Simulation summary

According to DFT-HSE06, C on Si's site next to a vacancy of Si in 4H-SiC in P63mc (on the hexagonal site of Si and the quasi-cubic site of Si, net spin 0 μB at charge 0 and 1 μB at charge -1, in a metastable form at charge -1) (remark: the spin is unsure; may be a broken-symmetry spin state) has a transition level ε(0/1-) measured from the VBM of 1.58 eV and a transition level ε(0/1-) measured down from the CBM of 1.56 eV.